Simulation summary

When La₂GeI₂ in R-3m, rhombohedral is calculated with HSE06, the theoretical band gap is 0.70 eV.
When Na5Mg2AlF12 in R3 is calculated with r2SCAN, the theoretical band gap is 7.45 eV.
When KTh2V3O12 in C2/c is calculated with HSE06, the theoretical band gap is 4.94 eV.
We ran HSE06+D3 on TlAgSe in Pnma, orthorhombic and found that its theoretical band gap is 0.82 eV.